vdW-DF predicts that Hf2ZrSnS8 in C2/m (remark: doubtful: it includes the strain energy of another functional's geometry) has a ΔEf of -1.44 eV per atom.
r2SCAN predicts that PtHgS2 in P3m1 has a ΔEf of -0.33 eV per atom.
PBEsol predicts that InGa2PBi2 in P3m1 has a ΔEf of 0.05 eV per atom.
SCAN gives BaCdO2 in R-3m (remark: doubtful: it includes the strain energy of another functional's geometry) a ΔEf of -1.97 eV per atom.